Simulation summary

Calculations on Sr₂CrO₂Cl₂ (space group I4/mmm, tetragonal) (at the lattice parameters of Sr₂CoO₂Cl₂) with r²SCAN+rVV10 yield a total magnetic moment per atom of 0.57 μ_B/atom.
Calculations on Ti2Co3NiAl6 (space group I4mm) (at 6 GPa) with PET-OMAD-S (machine-learned potential) yield a volume per atom of 12.3 A^3/atom.
Calculations on Zr₂CO (space group R3̄m, rhombohedral) (under 6 GPa) with MS0 yield a near-Fermi-level density of states (DOS, window half-width ≈ 0.2 eV) of 0.269 states/eV per atom and a mean carrier speed at the Fermi energy of 6.899 10⁵ m/s.
Calculations on Li₂ZnSnS₂Se₂ (space group C2, monoclinic) with MACE-MPA-0 (machine-learned potential) yield an E_f of -0.86 eV atom⁻¹.
With SevenNet-0 (machine-learned potential), we obtain for BaCuZnAl (space group R3m, rhombohedral) a B_0 of 42 GPa.
Calculations on MoAu (space group Cmme, orthorhombic) (at the lattice parameters of NbAu) with BLYP yield a mean carrier speed at the Fermi energy of 3.839 10⁵ m/s.
With r²SCAN, we obtain for ordered Sc₀.₅Ga₀.₂₅Al₀.₂₅N (space group I4̄, tetragonal) (biaxial ε_∥ = +2.4%, (001) plane) an energy difference ΔE with respect to the unstrained lattice of 4.982 meV atom⁻¹ and an average in-plane stress (tensile positive) of 2.495 GPa.
Calculations on CsKNaAu₃Bi₂ (space group R3m, rhombohedral) with TASK yield a calculated E_gap of 1.57 eV.
With r²SCAN, we obtain for silver aluminum sulfide (space group Pna2₁, orthorhombic) (under 6 GPa) a ΔV/V_0 of -7.337 %.
Calculations on In₂AgZn (space group Pm, monoclinic) with BEEF-vdW yield a near-Fermi-level density of states (DOS, window half-width ≈ 0.2 eV) of 0.379 states/eV per atom.
With GGA-PBEsol, we obtain for Nb₂Mo₃ (space group R3̄m, rhombohedral) a near-Fermi-level density of states (DOS, window half-width ≈ 0.2 eV) of 0.578 states/eV per atom.
With GGA-PBEsol, we obtain for Mg₂CdO₃ (space group P3̄m1, trigonal) (remark: without LO-TO splitting) a maximum zone-center phonon frequency (no LO-TO splitting) of 579 cm-1.
With PBEsol+DMFT, we obtain for Y₃Co₂Ni (space group P4/mmm, tetragonal) a maximum dynamically screened moment of a d shell in the paramagnetic state of 0.518 μB, a largest unscreened (instantaneous) d-shell local moment of 1.504 μB and a mass enhancement factor of 1.883.
Calculations on Cd2SnSiBi4 (space group I-4) with r²SCAN+SOC yield a calculated E_gap of 0.00 eV.
With r²SCAN+D3(BJ)-ATM, we obtain for RbAuTeSe₂ (space group C2/c, monoclinic) an orientationally averaged effective hole mass (harmonic average) of 0.631 mₑ.
Calculations on TiSnS₄ (space group P3m1, trigonal) (-3% (0001) biaxial strain, out-of-plane dimension fixed) with HSE06+D3(BJ) yield a calculated E_gap of 0.89 eV.
Calculations on hexagonal zinc telluride (space group P6₃mc, hexagonal) (biaxial ε_∥ = +1.2%, (101̄0) plane) with r²SCAN yield an energy difference ΔE with respect to the unstrained lattice of 2.429 meV atom⁻¹ and an average in-plane stress (tensile positive) of 1.121 GPa.
Calculations on SiSSe (space group Cmmm) (at 8 GPa) with PBEsol+D3 yield a calculated E_gap of 0.92 eV.
With HSE06+D3(BJ), we obtain for vanadium disulfide (space group R3m, rhombohedral) a volume per atom of 16.2 A^3/atom.
Calculations on TiMoN2 (space group Pmmn) with PET-OMat-S (machine-learned potential) yield a lowest ω_opt(Γ) (< 0 if imaginary) of 208.8 cm-1.
With r²SCAN, we obtain for ordered Hg₀.₂₅Zn₀.₇₅Se₀.₅Te₀.₅ (space group P3m1, trigonal) (+3% [112̄0] uniaxial strain) an energy difference ΔE with respect to the unstrained lattice of 4.036 meV atom⁻¹ and a uniaxial stress (+ tensile, − compressive) of 1.562 GPa.
With r²SCAN, we obtain for Sc₅InN₆ (space group Pmmm, orthorhombic) an E_f of -1.82 eV atom⁻¹.
Calculations on SnPb₅SiO₈ (space group Imm2, orthorhombic) with GGA-PBEsol (remark: doubtful: the cell and its end members may not have kept one structure) yield an enthalpy of mixing ΔH_mix from the F4̄3m end members Sn₆SiO₈ and Pb₆SiO₈ of -5.985 meV atom⁻¹.
With MACE-MPA-0 (machine-learned potential), we obtain for ordered Zr₀.₅Ti₁.₅PbO₂ (space group Amm2, orthorhombic) a frequency of the highest optical mode at Γ in the computed cell of 495.5 cm-1 and an enthalpy of mixing ΔH_mix from the I4/mmm end members Zr₂PbO₂ and Ti₂PbO₂ of 9.416 meV atom⁻¹.
With GGA-PBEsol, we obtain for ordered Sn₀.₁₂₅Si₀.₃₇₅Ge₀.₅ (space group R3m, rhombohedral) an E_f of 0.06 eV atom⁻¹.
With GGA-PBEsol, we obtain for Co2SiGe2 (space group P-3m1) a volume per atom of 12.8 A^3/atom.
With MS2, we obtain for ordered Mg₀.₂₅Zn₀.₇₅O (space group P4̄m2, tetragonal) an E_f of -1.68 eV atom⁻¹.
With r²SCAN, we obtain for MgScIrPb (space group F4̄3m, cubic) an E_f of -0.37 eV atom⁻¹.
With WC, we obtain for MnPt₄ (space group I4/m, tetragonal) (remark: not the ground state) a total magnetic moment per atom of 0.85 μ_B/atom.
Calculations on HfPtNiSi₂ (space group I4̄m2, tetragonal) with PET-OMat-S (machine-learned potential) (remark: without LO-TO splitting) yield a maximum zone-center phonon frequency (no LO-TO splitting) of 529 cm-1.
Calculations on zinc-blende InP (space group F-43m) with PET-OMAD-S (machine-learned potential) yield a modulus of rigidity (Hill average) of 31.61 GPa, an E_VRH of 81.32 GPa, an elastic stiffness constant C11 of 90.39 GPa, an elastic stiffness constant C12 of 49.95 GPa, an elastic stiffness constant C44 of 42.64 GPa and a Poisson's ratio (Hill) of 0.286. Experimentally, it has a shear modulus of 36.5 GPa (zincblende, isotropic polycrystal average), a Young's modulus of 93.8 GPa (zincblende, isotropic polycrystal average), a C11 of 102.2 GPa (zinc-blende, single crystal, 298 K, average of three measurements, ultrasound velocity), a C12 of 56 GPa, a C44 of 45.5 GPa and a Poisson's ratio of 0.36.
Calculations on CaPbCdO₂ICl (space group Cm, monoclinic) with HSE yield a calculated smallest valence-to-conduction band gap at the same k-point of 4.145 eV.